1. monoclinic hafnium oxide, complex of a Sn atom occupying a Hf lattice site and a N interstitial defect (Sn_Hf–Nᵢ), charge +3, C1 symmetry, local vibrational mode: the highest of 2: r²SCAN (remark: its lab check passed, but had no case like this; the structure may be metastable in r2SCAN) isotope shift of the harmonic wavenumber (¹⁵N in place of ¹⁴N at the defect's N) -25.0 cm-1